- (010)-oriented β-Ga₂O₃ with a hydroxylated surface (terminal OH: 5.8 × 10¹⁴ cm⁻², bridging OH: 5.8 × 10¹⁴ cm⁻²), surface Ga atom (bonded to 5 O, and to Br of the adsorbate; 1.7 Å below the adsorbate-free surface's top heavy atom) beside reacted HBr (split into Br (on Ga) and H (on O)), coverage 0.73 per nm²: r2SCAN+rVV10 (remark: other products may be lower) length of the shortest gallium–oxygen bond 1.91 Å, maximum bond distance r_max(Ga–O) 2.13 Å, surface–adsorbate Ga–Br bond length 2.65 Å